Computed values

Hf(cyclo[CCHCHCHCH])Cl adsorbed on Hf/N-terminated HfN(100)
functional: rev-vdW-DF2
Hf-Cl bond length within the adsorbate: 2.47 Å